Computed values

r2SCAN+rVV10 run on C16H10CoN12 (C2/m) (remark: has imaginary modes; without LO-TO splitting) finished: highest-frequency Γ mode without LO–TO splitting = 3264 cm⁻¹
r2SCAN run on Y2CuZnAs2O2 (P-4m2) (remark: without LO-TO splitting) finished: highest-frequency Γ mode without LO–TO splitting = 535 cm⁻¹